DFT results

We ran r2SCAN on Hf₁₀FeSb₅ [#97] and found that its Hf 5d contribution to N(EF) in states per eV per Hf atom is 0.77, its Fe 3d contribution to N(EF) in states per eV per Fe atom is 1.08, its Sb 5s contribution to N(EF) in states per eV per Sb atom is 0.011 and its Sb 5p contribution to N(EF) in states per eV per Sb atom is 0.087. We ran r2SCAN on ScZnGaSi [#47] and found that its Sc 3d contribution to N(EF) in states per eV per Sc atom is 0.56, its Zn 3d contribution to N(EF) in states per eV per Zn atom is 0.013, its Ga 4s contribution to N(EF) in states per eV per Ga atom is 0.087, its Ga 4p contribution to N(EF) in states per eV per Ga atom is 0.29 and its Si 3p contribution to N(EF) in states per eV per Si atom is 0.25. We ran r²SCAN+rVV10 on LaIrIn₂Bi [#123] and found that its Bi 6p contribution to N(EF) in states per eV per Bi atom is 1.26. We ran r2SCAN on Hf₂Ti₄In₃ [#12] and found that its Hf 5d contribution to N(EF) in states per eV per Hf atom is 0.48, its Ti 3d contribution to N(EF) in states per eV per Ti atom is 0.66, its In 5s contribution to N(EF) in states per eV per In atom is 0.010 and its In 5p contribution to N(EF) in states per eV per In atom is 0.15. When HfZrCSe [#186] is calculated with r2SCAN, the Hf 5d contribution to N(EF) in states per eV per Hf atom is 0.24, the Zr 4d contribution to N(EF) in states per eV per Zr atom is 0.32, the C 2p contribution to N(EF) in states per eV per C atom is 0.027 and the Se 4p contribution to N(EF) in states per eV per Se atom is 0.021. We ran r2SCAN on ordered BaMg₁.₅Zn₀.₅ [#166] and found that its Ba 5d contribution to N(EF) in states per eV per Ba atom is 1.88 and its Zn 3d contribution to N(EF) in states per eV per Zn atom is 0.005. We ran r2SCAN on Y₃Pd₃Cu₂ [#63] and found that its Y 4d contribution to N(EF) in states per eV per Y atom is 0.82, its Pd 4d contribution to N(EF) in states per eV per Pd atom is 0.11 and its Cu 3d contribution to N(EF) in states per eV per Cu atom is 0.067. When BaPdGeSi₂ [#107] is calculated with r2SCAN, the Ba 5d contribution to N(EF) in states per eV per Ba atom is 0.21, the Pd 4d contribution to N(EF) in states per eV per Pd atom is 0.20, the Ge 4s contribution to N(EF) in states per eV per Ge atom is 0.027, the Ge 4p contribution to N(EF) in states per eV per Ge atom is 0.29 and the Si 3p contribution to N(EF) in states per eV per Si atom is 0.35.